Q: What does r2SCAN+U+rVV10 give for CsW₃Cl₉ (#147) (at a temperature of 600 K)?
A: The κ_lat (a axis) is 0.34 W/m-K, the lattice thermal conductivity along [010] is 0.34 W/m-K and the lattice thermal conductivity along the c axis is 0.32 W/m-K.

Q: What does r2SCAN+U give for BaNiF₄ (#36) (at a temperature of 300 K)?
A: The κ_lat (a axis) is 1.8 W/m-K, the lattice thermal conductivity along [010] is 1.2 W/m-K and the lattice thermal conductivity along the c axis is 1.6 W/m-K.

Q: What does r2SCAN+rVV10 give for Ga₂CrS₄ (#2) (at a temperature of 600 K)?
A: The κ_lat (a axis) is 6.6 W/m-K, the lattice thermal conductivity along [010] is 5.3 W/m-K and the lattice thermal conductivity along the c axis is 1.0 W/m-K.

Q: What does r2SCAN+U give for Ca₆Ni₅O₁₅ (#4) (at a temperature of 300 K)?
A: The κL is 3.4 W/m-K, the lattice thermal conductivity κ_pure of isotopically pure material is 3.4 W/m-K, the phonon thermal conductivity for a grain size of 100 nm is 2.8 W/m-K, the lattice component of thermal diffusivity is 1.2 mm²/s, the isochoric volumetric heat capacity is 2.79 MJ/(m³ K) and the specific-heat-weighted anharmonic phonon linewidth in percent of frequency is 2.3.

Task: estimate the r²SCAN result for Gd₃CdAlS₇ (#173) (at a temperature of 600 K).
Answer: κL 0.84 W/m-K, lattice thermal conductivity κ_pure of isotopically pure material 0.85 W/m-K, phonon thermal conductivity for a grain size of 100 nm 0.74 W/m-K, lattice component of thermal diffusivity 0.45 mm²/s, isochoric volumetric heat capacity 1.86 MJ/(m³ K) and specific-heat-weighted anharmonic phonon linewidth in percent of frequency 5.8

Task: estimate the r2SCAN+U result for MnFe₃O₅ (#63) (at a temperature of 300 K).
Answer: κ_lat (a axis) 7.0 W/m-K, lattice thermal conductivity along [010] 4.7 W/m-K and lattice thermal conductivity along the c axis 3.8 W/m-K

Q: What does r²SCAN give for La₂YScO₆ (#14) (at a temperature of 600 K)?
A: The κL is 1.5 W/m-K, the lattice thermal conductivity κ_pure of isotopically pure material is 1.5 W/m-K, the phonon thermal conductivity for a grain size of 100 nm is 1.4 W/m-K, the lattice component of thermal diffusivity is 0.56 mm²/s, the isochoric volumetric heat capacity is 2.75 MJ/(m³ K) and the specific-heat-weighted anharmonic phonon linewidth in percent of frequency is 8.0.

Q: What does r²SCAN give for FePSe (#14) (at a temperature of 300 K)?
A: The κ_lat (a axis) is 28 W/m-K, the lattice thermal conductivity along [010] is 32 W/m-K and the lattice thermal conductivity along the c axis is 33 W/m-K.